Simulation summary

Crystal, Symmetry, System, Functional, Remark, Substitution energy [eV]
delta-Pd2Al3, "P-3m1, #164", "substitutional Sn impurity at the Pd site, substitution level 1/18", AM05, doubtful: it includes the strain energy of another functional's geometry, 2.90
In3Al2N3P2, Cm, "Zn substituting for In (site 2 of 3), 1 in 9", r2SCAN, -, 0.18
B-V2O5, C2/c, "Bi substituting for V, 1 in 8", PBEsol, -, 5.90
orthorhombic Ge1 In3 Sr2 Zn4, "C222, #21", "substitutional Pb impurity at the In site (4-fold site), substitution level 1/9", PET-MAD-S 1.6 (machine-learned potential), -, 0.24
tetragonal As1 Ta1, "I41md, #109", "substitutional Pb impurity at the Ta site, substitution level 1/18", PET-OMat-S (machine-learned potential), -, 4.03
tetragonal Ba2 Ca1 Mg3, "P4/mmm, #123", "substitutional Hf impurity at the Ca site, substitution level 1/4", PET-OMat-S (machine-learned potential), -, 1.37
orthorhombic Hf1 Pt1 Si1, "Pnma, #62", "substitutional Fe impurity at the Pt site, substitution level 1/8", HSE06, -, 1.92
tetragonal Cu1 Ge1 Zr1, "I4/mmm, #139", "substitutional Si impurity at the Ge site, substitution level 1/10", r2SCAN+SOC, doubtful: it includes the strain energy of another functional's geometry, -0.17
monoclinic Cu2SiS3, "Cc, #9", "substitutional Ag impurity at the Si site, substitution level 1/6", PBEsol, -, 2.07
triclinic In6 Ir1 S1 Se2, "P1, #1", "substitutional Te impurity at the Se site (5-fold site), substitution level 1/6", HSE06, doubtful: it includes the strain energy of another functional's geometry, 0.36
orthorhombic Ca1 O4 Ti2, "Cmcm, #63", "substitutional Sb impurity at the Ti site, substitution level 1/12", r2SCAN, doubtful: two programs disagree under PBEsol, 6.69
Ni3InC, R-3m, "N substituting for C, 1 in 7", PBEsol, -, -0.40
B2 TiRu, -, "substitutional Mn impurity at the Ru site, substitution level 1/16", r2SCAN+rVV10, doubtful, 1.17
SnGe2, Cm, "Sb substituting for Ge (site 6 of 8), 1 in 24", r2SCAN, -, 0.51
CuMoO4-III, "P-1, #2", "substitutional Hf impurity at the Cu site, substitution level 1/4", WC, not the ground state; doubtful: it includes the strain energy of another functional's geometry, -9.34
BaV2P4O14, P-1, "F substituting for O (site 5 of 7), 1 in 28", PBEsol, -, 1.01
orthorhombic Al2 As6 In5 P1, "Imm2, #44", "substitutional Sn impurity at the In site (site 2 of 5), substitution level 1/10", LDA, doubtful: it includes the strain energy of another functional's geometry, 0.97
trigonal Mo3 S4 Se4 Ti1, "P3m1, #156", "substitutional P impurity at the S site (site 1 of 4), substitution level 1/16", rVV10, -, 1.51
WC-type NbN, P-6m2, "As substituting for Nb, 1 in 18", r2SCAN+SOC, -, 5.40
HfGeO4, I41/a, "Pd substituting for Hf, 1 in 8", HSE06, doubtful: it includes the strain energy of another functional's geometry, 12.92
orthorhombic Ca1 Ga3 Pt4 Sr2, "C222, #21", "substitutional Au impurity at the Pt site (site 3 of 3), substitution level 1/12", PBEsol, -, 0.36
VPd12, Im-3, "Au substituting for Pd, 1 in 24", r2SCAN+SOC, -, -0.17
monoclinic Ge1 Pd1 Se3, "C2/m, #12", "substitutional Al impurity at the Ge site, substitution level 1/6", PET-OMat-S (machine-learned potential), doubtful: it includes the strain energy of another functional's geometry, -0.88
trigonal C2 In2 Ta1 Ti3, "P3m1, #156", "substitutional Nb impurity at the Ta site, substitution level 1/4", vdW-DF2, doubtful: it includes the strain energy of another functional's geometry, -0.14